Computed values

LaAlO (P4/nmm) was studied in HSE06, where its calculated band gap equals 0.0 eV.